| Compound | Symmetry | Functional | Result |
|---|---|---|---|
| SrCaHf₂O₆ | Cmcm | r²SCAN | atomic volume 13.2 Å^3/atom |
| Al₃C | P2₁/c | r²SCAN | mass density 2.79 g/cm³; ΔE vs. competing phases 67 meV per atom; cohesive energy per atom 4.66 eV/atom; DOS at EF 0.17 per eV per atom |
| CuSi₂N₃ | Cmc2₁ | r²SCAN | total magnetic moment per atom 0.00 μB per atom |
| Nb₃Rh₂As₂ | P2₁/m | r²SCAN+rVV10 | atomic volume 15.7 Å^3/atom |
| ZrWOs | Imma | r²SCAN | atomic volume 17.6 Å^3/atom |
| AgInO(AsO₄) | C2/m | r²SCAN+rVV10 | maximum atomic magnetic moment μ_max 0.41 μB; saturation magnetization 0.00 T; FM stabilisation energy against the most favourable competing order -22 meV per magnetic atom |
| AlNb₃O₆ | P1̄ | r²SCAN | mass density 4.92 g/cm³; ΔE vs. competing phases 155 meV per atom; cohesive energy per atom 6.60 eV/atom; DOS at EF 0.14 per eV per atom |
| Li₅N | C2/m | r²SCAN | mass density 0.83 g/cm³; ΔE vs. competing phases 70 meV per atom; cohesive energy per atom 2.34 eV/atom; DOS at EF 0.18 per eV per atom |